{"compound": "a-InGaZnO (In:Ga:Zn = 2:1:2)", "system": "O atom (neighbours Ga at 1.83 Å (which has 4 O), Ga at 1.93 Å (5 O), In at 2.30 Å (5 O), In at 2.58 Å (7 O)), quenched sample no. 5, free of defects, convolved with a 1 eV broadening function, energies calibrated on the observed peak of ZnO", "method": "r2SCAN with a full core hole", "remark": "such values missed their lab check; a learned potential made the glass", "O K-edge absorption onset at a cross section of 0.25 Mb [eV]": 532.33, "center of gravity of the O K-edge absorption from 528 to 548 eV [eV]": 538.67, "energy position of peak 1 of 3 in the O K-edge X-ray absorption near-edge structure [eV]": 534.1, "O K-edge NEXAFS peak energy (2nd peak out of 3) [eV]": 538.2, "O K-edge absorption peak energy (3rd of 3 peaks) [eV]": 541.9}
{"compound": "C", "space_group": "Fd-3m", "system": "Mg on C's site next to S on C's site, charge -1, spin 1/2, about Cs symmetry, nucleus: C with 3 C at 1.50 to 1.52 Å and 1 S at 1.84 Å, 1.84 Å from the atom with the most spin", "method": "DD-PBE0 on HSE06 geometries", "remark": "this charge is never the stable one; probably depends on the cell's size", "A_iso(¹³C) [MHz]": 175, "axial component b of the carbon-13 hyperfine tensor (A∥ = a + 2b) [MHz]": 16.4, "local spin population from Voronoi analysis [electrons]": 0.153}
{"compound": "a single Ge adatom on monolayer MoTe2", "method": "HSE06+D3(BJ)//r2SCAN+rVV10", "remark": "not checked against measurements; functionals disagree on its spin", "adsorption energy referenced to the isolated gas-phase atom (negative if bound) [eV]": -1.485}
{"compound": "4H-SiC", "space_group": "P63mc", "system": "interstitial Fe (Fe_{i}), 4H, q = -2", "method": "r2SCAN + T-matrix", "remark": "not checked against measurements; the defect's scattering is probably a little low; a charged defect's resonance can depend on the cell's size", "minimum resonant phonon-scattering frequency, sharp or broad, from the phase shifts δ(ω) [THz]": 7.0}
{"compound": "bare Cu(111)", "system": "band of the bend of CH bonded to two C and Cu (mixed with the bend of CH bonded to two C and Ru; the 6th highest in wavenumber of 8 such; one mode per cell) at the reacting site after the step RuCp2 → Ru(C5H5)* + C5H5*, 0.9 nm² cell", "method": "r2SCAN+rVV10", "remark": "such values missed their lab check in r2SCAN+rVV10; the product may have lower forms", "harmonic wavenumber [cm⁻¹]": 812}
{"compound": "HfSiO4", "space_group": "I41/amd", "system": "P on Si's site next to Si on Hf's site, charge -1, C1 symmetry", "method": "r²SCAN", "interatomic distance d_P–O from the defect P, averaged over 4 adjacent O atoms [Å]": 1.537, "net μ_spin [μB]": 0}
{"compound": "clean W(110) surface", "system": "surface W atom (bonded to 10 W, and to C of the adsorbate; level with the adsorbate-free surface's top heavy atom) beside intact adsorbed Ru(EtCp)2, adsorbate coverage of 0.88 per nm²", "method": "RPBE ΔSCF on r2SCAN+rVV10 geometries", "remark": "its lab check passed, but had no case like this; partly dissociated, with a bond stretched by over 18%", "EB(W 4f7/2) (EF = 0, calibrated to one experimental line) [eV]": 31.18, "EB(W 4f7/2) − EB(substrate W 4f7/2) [eV]": -0.21}
{"compound": "hydroxylated monoclinic-HfO2(-111) carrying 2.3 terminal and 2.3 bridging OH/nm²", "system": "one impact of a neutral 50 eV Ar atom, incident along the normal, aimed at a point 0.1 Å from the highest Hf atom, on a line that passes 1.78 Å from O 0.7 Å below the top and 0.10 Å from Hf 1.7 Å below the top, slab at 0 K, depths below the host's highest atom, negative above it", "method": "r2SCAN molecular dynamics", "remark": "the pseudopotentials make the closest collision's repulsion too high; one trajectory, not a mean", "depth of the impinging particle after 0.8 fs of simulation time [Å]": -2.68, "depth of the impinging particle after 5 fs of simulation time [Å]": -2.03, "depth of the impinging particle after 9.2 fs of simulation time [Å]": -1.38, "depth of the impinging particle after 13.4 fs of simulation time [Å]": -0.73, "depth of the impinging particle after 17.6 fs of simulation time [Å]": -0.10, "depth of the impinging particle after 23.1 fs of simulation time [Å]": 0.41}
{"compound": "Nb4N3", "space_group": "I4/mmm", "system": "Ta-for-Nb substitution (Ta_{Nb}), most favorable crystallographically distinct site", "method": "optB86b-vdW on r2SCAN geometries", "remark": "not checked against measurements", "heat of solution of tantalum (references: bulk Ta and bulk Nb) [eV]": 0.08}
{"compound": "CH3CH2I* → CH2CH2I* + H* on EtCp-precovered Ir(111) (1.9 EtCp/nm²)", "system": "cell cross-section 1.61 nm^2", "method": "RPBE//rev-vdW-DF2", "remark": "any barrier to entering the layer is left out; further bonds break past the saddle", "transition-state energy relative to the gas-phase reactant [eV]": 0.40}
{"compound": "a single P adatom on bare WC(0001), ending in W", "method": "transition-state theory on rev-vdW-DF2 with r2SCAN+rVV10's prefactor", "remark": "the same calculation in r2SCAN+rVV10 missed its lab check on barriers", "rate constant k_hop(25 °C) per path, easiest direction [s⁻¹]": 5.2, "rate constant k_hop(100 °C) per path, easiest direction [s⁻¹]": 1200, "rate constant k_hop(250 °C) per path, easiest direction [s⁻¹]": 620000, "rate constant k_hop(400 °C) per path, easiest direction [s⁻¹]": 2e+07}
{"compound": "AlCl3 adsorbed on the I-precovered (5.2 nm⁻²), Al/Sc-terminated Al3Sc(111) surface", "system": "cell cross-section 1.16 nm^2", "method": "r2SCAN+rVV10//rev-vdW-DF2", "remark": "the same calculation in rev-vdW-DF2 missed its lab check on clean surfaces", "ΔE_ads (negative for stable adsorption) [eV]": -1.04}